Computed values

[DFT (r2SCAN)] gallium zinc oxide (amorphous, 1 Ga per 5 Zn), Zn atom (bonded to 4 O at 1.94 to 2.04 Å), defect-free, quenched sample 4 (remark: such values missed their lab check; a learned potential made the glass): nuclear quadrupole coupling constant C_Q of ⁶⁷Zn = 23.9 MHz, EFG asymmetry parameter η = 0.67
[LAK on r2SCAN geometries] gallium zinc oxide (amorphous, 1 Ga per 2 Zn), Zn atom (bonded to 4 O; 3.74 Å from the defect) at an O vacancy (charge +2; the missing O was bonded to 3 Zn; nearest metals Zn at 1.8 Å, Zn at 1.9 Å, Ga at 3.0 Å, Ga at 3.1 Å and Ga at 3.2 Å) (remark: such values missed their lab check; a learned potential made the glass; includes a lasting rearrangement of the glass): nuclear quadrupole coupling constant C_Q of ⁶⁷Zn = 37.7 MHz
[HSE06 on r2SCAN geometries] amorphous In-Ga-Zn oxide (In:Ga:Zn = 1:1:2), Zn atom (bonded to 4 O; 2.72 Å from the defect) at interstitial H (charge +1; as a hydroxyl; nearest metals Ga at 2.5 Å, In at 2.7 Å, Zn at 2.7 Å, Zn at 2.7 Å and Zn at 2.9 Å) (remark: such values missed their lab check; a learned potential made the glass): nuclear quadrupole coupling constant C_Q of ⁶⁷Zn = 10.4 MHz
[DFT (r2SCAN)] indium zinc oxide (amorphous, 1 In per 5 Zn), Zn atom (bonded to 4 O; 3.79 Å from the defect) at interstitial H (charge +1; as a hydroxyl; nearest metals Zn at 2.3 Å, Zn at 2.4 Å, In at 2.5 Å, In at 2.7 Å and Zn at 2.9 Å) (remark: such values missed their lab check; a learned potential made the glass): nuclear quadrupole coupling constant C_Q of ⁶⁷Zn = 33.3 MHz, EFG asymmetry parameter η = 0.30
[HSE06 on r2SCAN geometries] amorphous Ga-Zn oxide (Ga:Zn = 2:1), Zn atom (bonded to 4 O; 2.32 Å from the defect) at interstitial H (charge +1; as a hydroxyl; nearest metals Zn at 2.3 Å, Ga at 2.4 Å, Ga at 2.9 Å, Zn at 3.0 Å and Ga at 3.1 Å) (remark: such values missed their lab check; a learned potential made the glass; includes a lasting rearrangement of the glass): nuclear quadrupole coupling constant C_Q of ⁶⁷Zn = 10.6 MHz
[LAK on r2SCAN geometries] amorphous In-Zn oxide (In:Zn = 1:1), Zn atom (bonded to 5 O; to 4 O without the defect; 3.57 Å from the defect) at an O vacancy with one H 2.0 Å away (charge -1; as H on metal; the missing O was bonded to 3 In and 1 Zn; the metals nearest to the vacant site are Zn at 1.5 Å, In at 2.0 Å, In at 2.3 Å, In at 2.8 Å and In at 3.0 Å) (remark: such values missed their lab check; a learned potential made the glass; it may ionize in a larger cell; metals trap two of the electrons, and in HSE06 such forms are almost never as stable as charge +1): nuclear quadrupole coupling constant C_Q of ⁶⁷Zn = -7.8 MHz
[HSE06 on r2SCAN geometries] indium zinc oxide (amorphous, 1 In per 2 Zn), Zn atom (bonded to 4 O; to 5 O without the defect; 2.81 Å from the defect) at interstitial H (charge -1; as H on metal; nearest metals Zn at 1.8 Å, In at 1.9 Å, In at 2.3 Å, Zn at 2.8 Å and Zn at 3.2 Å) (remark: such values missed their lab check; a learned potential made the glass; usually not the lowest form at this charge; includes a lasting rearrangement of the glass): nuclear quadrupole coupling constant C_Q of ⁶⁷Zn = -19.4 MHz
[DFT (r2SCAN)] amorphous In-Ga-Zn oxide (In:Ga:Zn = 2:1:3), Zn atom (bonded to 4 O at 1.90 to 2.06 Å) (the lower in coupling of 2 such), defect-free, quenched sample 5 (remark: such values missed their lab check; a learned potential made the glass): nuclear quadrupole coupling constant C_Q of ⁶⁷Zn = 18.6 MHz, EFG asymmetry parameter η = 0.53
[HSE06 on r2SCAN geometries] gallium zinc oxide (amorphous, 1 Ga per 1 Zn), Zn atom (bonded to 4 O at 1.91 to 2.13 Å), defect-free, quenched sample 6 (remark: such values missed their lab check; a learned potential made the glass; the sign means little, as η is near 1): nuclear quadrupole coupling constant C_Q of ⁶⁷Zn = 27.6 MHz
[DFT (r2SCAN)] amorphous In-Zn oxide (In:Zn = 1:3), Zn atom (bonded to 4 O; 2.61 Å from the defect) at interstitial H (charge -1; as a hydroxyl; nearest metals Zn at 2.5 Å, Zn at 2.6 Å, Zn at 2.7 Å, Zn at 2.7 Å and In at 2.9 Å) (remark: such values missed their lab check; a learned potential made the glass; it may ionize in a larger cell; metals trap two of the electrons, and in HSE06 such forms are almost never as stable as charge +1; includes a lasting rearrangement of the glass): nuclear quadrupole coupling constant C_Q of ⁶⁷Zn = 27.6 MHz, EFG asymmetry parameter η = 0.65
[HSE06 on r2SCAN geometries] melt-quenched amorphous InGaZnO₄ (quench rate 3 K/ps), Zn atom (bonded to 4 O; 2.48 Å from the defect) at an O vacancy holding two H (charge +2; as one H on metal and a hydroxyl; the missing O was bonded to 2 In and 2 Zn; nearest metals In at 2.1 Å, In at 2.1 Å, Zn at 2.2 Å, Zn at 2.5 Å and Ga at 3.4 Å) (remark: such values missed their lab check; a learned potential made the glass): nuclear quadrupole coupling constant C_Q of ⁶⁷Zn = 13.4 MHz
[HSE06 on r2SCAN geometries] amorphous indium gallium zinc oxide with an atomic ratio of In:Ga:Zn = 1:1:4, Zn atom (bonded to 5 O; 3.80 Å from the defect) at interstitial H (charge -1; as a hydroxyl; nearest metals Zn at 2.5 Å, Zn at 2.5 Å, Zn at 2.5 Å, Zn at 2.8 Å and Ga at 3.2 Å) (remark: such values missed their lab check; a learned potential made the glass; it may ionize in a larger cell; metals trap two of the electrons, and in HSE06 such forms are almost never as stable as charge +1): nuclear quadrupole coupling constant C_Q of ⁶⁷Zn = 17.9 MHz
[DFT (r2SCAN)] amorphous indium gallium zinc oxide with an atomic ratio of In:Ga:Zn = 3:2:1, Zn atom (bonded to 6 O at 2.08 to 2.47 Å), defect-free, quenched sample 5 (remark: such values missed their lab check; a learned potential made the glass): nuclear quadrupole coupling constant C_Q of ⁶⁷Zn = 20.1 MHz, EFG asymmetry parameter η = 0.19
[HSE06 on r2SCAN geometries] gallium zinc oxide (amorphous, 5 Ga per 1 Zn), Zn atom (bonded to 4 O; 3.74 Å from the defect) at an O vacancy holding one H (charge -1; as H on metal; the missing O was bonded to 3 Ga; nearest metals Ga at 1.6 Å, Ga at 1.7 Å, Ga at 2.1 Å, Ga at 3.2 Å and Ga at 3.6 Å) (remark: such values missed their lab check; a learned potential made the glass; metals trap two of the electrons; the sign means little, as η is near 1): nuclear quadrupole coupling constant C_Q of ⁶⁷Zn = -18.1 MHz
[HSE06 on r2SCAN geometries] amorphous In-Zn oxide (In:Zn = 2:1), Zn atom (bonded to 4 O; 2.86 Å from the defect) at an O vacancy (charge +2; the missing O was bonded to 3 In; nearest metals In at 2.3 Å, In at 2.7 Å, In at 2.8 Å, Zn at 2.9 Å and Zn at 3.0 Å) (remark: such values missed their lab check; a learned potential made the glass; includes a lasting rearrangement of the glass): nuclear quadrupole coupling constant C_Q of ⁶⁷Zn = -21.3 MHz
[DFT (r2SCAN)] amorphous In-Ga-Zn oxide (In:Ga:Zn = 5:1:6), Zn atom (bonded to 5 O; 2.65 Å from the defect) at an O vacancy holding two H (charge +2; as one H on metal and a hydroxyl; the missing O was bonded to 4 Zn; nearest metals Zn at 1.9 Å, Zn at 1.9 Å, Zn at 2.0 Å, Zn at 2.0 Å and Ga at 3.6 Å) (remark: such values missed their lab check; a learned potential made the glass): nuclear quadrupole coupling constant C_Q of ⁶⁷Zn = 15.1 MHz, EFG asymmetry parameter η = 0.76
[DFT (r2SCAN)] amorphous In-Ga-Zn oxide (In:Ga:Zn = 2:1:2), Zn atom (bonded to 5 O at 1.95 to 2.46 Å), defect-free, quenched sample 7 (remark: such values missed their lab check; a learned potential made the glass): nuclear quadrupole coupling constant C_Q of ⁶⁷Zn = 22.3 MHz, EFG asymmetry parameter η = 0.28
[DFT (r2SCAN)] amorphous indium gallium zinc oxide with an atomic ratio of In:Ga:Zn = 1:3:2, Zn atom (bonded to 4 O; to 5 O without the defect; 2.30 Å from the defect) at an O vacancy (charge +2; the missing O was bonded to 1 In, 1 Ga and 2 Zn; nearest metals Ga at 1.9 Å, Zn at 2.3 Å, Zn at 2.3 Å, In at 2.8 Å and Zn at 3.4 Å) (remark: such values missed their lab check; a learned potential made the glass; the sign means little, as η is near 1): nuclear quadrupole coupling constant C_Q of ⁶⁷Zn = 25.7 MHz, EFG asymmetry parameter η = 0.97
[DFT (r2SCAN)] amorphous indium gallium zinc oxide with an atomic ratio of In:Ga:Zn = 1:3:6, Zn atom (bonded to 4 O at 1.89 to 2.10 Å) (the lower in coupling of 2 such), defect-free, quenched sample 8 (remark: such values missed their lab check; a learned potential made the glass): nuclear quadrupole coupling constant C_Q of ⁶⁷Zn = -18.9 MHz, EFG asymmetry parameter η = 0.64
[DFT (r2SCAN)] amorphous indium gallium zinc oxide with an atomic ratio of In:Ga:Zn = 3:1:1, Zn atom (bonded to 4 O at 1.94 to 2.02 Å), defect-free, quenched sample 5 (remark: such values missed their lab check; a learned potential made the glass): nuclear quadrupole coupling constant C_Q of ⁶⁷Zn = 24.2 MHz, EFG asymmetry parameter η = 0.60